Crystal, Symmetry, Theory, Result
ReRh2Pt2, I4/mmm, r²SCAN, imaginary part of the interband dielectric function at 3 eV 18; imaginary part of the interband dielectric function at 5 eV 6.6
trigonal Nb3W2Mo4, "P-3m1, No. 164", r²SCAN, imaginary part of the interband dielectric function at 0.5 eV 87; imaginary part of the interband dielectric function at 0.75 eV 46; imaginary part of the interband dielectric function at 1 eV 38; imaginary part of the interband dielectric function at 1.25 eV 35; imaginary part of the interband dielectric function at 1.5 eV 33; imaginary part of the interband dielectric function at 2 eV 26
tetragonal Ti2Ir2Au, "P4/mbm, No. 127", r²SCAN, imaginary part of the interband dielectric function at 0.5 eV 57; imaginary part of the interband dielectric function at 0.75 eV 43; imaginary part of the interband dielectric function at 1 eV 37; imaginary part of the interband dielectric function at 1.25 eV 25; imaginary part of the interband dielectric function at 1.5 eV 28; imaginary part of the interband dielectric function at 2 eV 29
cubic YMgPtCu, "F-43m, No. 216", r²SCAN, imaginary part of the interband dielectric function at 0.5 eV 62; imaginary part of the interband dielectric function at 0.75 eV 56; imaginary part of the interband dielectric function at 1 eV 17; imaginary part of the interband dielectric function at 1.25 eV 9.4; imaginary part of the interband dielectric function at 1.5 eV 7.5; imaginary part of the interband dielectric function at 2 eV 5.8
Sr5Al5Bi, P-6m2, r²SCAN, imaginary part of the interband dielectric function at 3 eV 14; imaginary part of the interband dielectric function at 5 eV 4.8
orthorhombic Sr3Mg4Pt4, "Immm, No. 71", r²SCAN, imaginary part of the interband dielectric function at 0.5 eV 57; imaginary part of the interband dielectric function at 0.75 eV 38; imaginary part of the interband dielectric function at 1 eV 24; imaginary part of the interband dielectric function at 1.25 eV 26; imaginary part of the interband dielectric function at 1.5 eV 23; imaginary part of the interband dielectric function at 2 eV 14
monoclinic SrGa4Sn2, "C2/c, No. 15", r²SCAN, imaginary part of the interband dielectric function at 3 eV 18; imaginary part of the interband dielectric function at 5 eV 4.3
ScMgZrZn, P4mm, r²SCAN, imaginary part of the interband dielectric function at 0.5 eV 46; imaginary part of the interband dielectric function at 0.75 eV 38; imaginary part of the interband dielectric function at 1 eV 39; imaginary part of the interband dielectric function at 1.25 eV 35; imaginary part of the interband dielectric function at 1.5 eV 28; imaginary part of the interband dielectric function at 2 eV 21
orthorhombic Tl4SeS2, "Cmcm, No. 63", r2SCAN+rVV10, imaginary part of the interband dielectric function at 3 eV 8.2; imaginary part of the interband dielectric function at 5 eV 9.5
orthorhombic ScGaAl, "Immm, No. 71", r²SCAN, imaginary part of the interband dielectric function at 3 eV 19; imaginary part of the interband dielectric function at 5 eV 9.2
tetragonal Sr2MgPd4In3, "P-4m2, No. 115", r²SCAN, imaginary part of the interband dielectric function at 3 eV 5.9; imaginary part of the interband dielectric function at 5 eV 4.1
tetragonal YRh2Sn, "I4/mmm, No. 139", r²SCAN, imaginary part of the interband dielectric function at 0.5 eV 13; imaginary part of the interband dielectric function at 0.75 eV 14; imaginary part of the interband dielectric function at 1 eV 17; imaginary part of the interband dielectric function at 1.25 eV 21; imaginary part of the interband dielectric function at 1.5 eV 22; imaginary part of the interband dielectric function at 2 eV 17